Simulation summary

HfZrO4 (Pc), interstitial H, polar orthorhombic phase, Hf and Zr in alternate (001) planes, charge -1, atom: Hf with 1 H at 2.02 Å and 7 O at 2.07 to 2.40 Å, 2.0 Å from the defect; PBEsol ΔSCF on r²SCAN geometries (remark: such values missed their lab check, which had only other elements; the frozen core may make Hf's shifts 10 to 20% too large); core-level Hf 4f binding-energy shift (relative to the perfect crystal) -0.26 eV
Mo(321) with adsorbed Al(CH₃)₂Cl; rev-vdW-DF2 (remark: this method missed its lab check on binding energies; some starts fell apart, so it may be short-lived); harmonic free energy of adsorption at 10 Pa (200 °C) -1.32 eV; harmonic free energy of adsorption at 10 Pa (300 °C) -1.03 eV; harmonic free energy of adsorption at 10 Pa (400 °C) -0.73 eV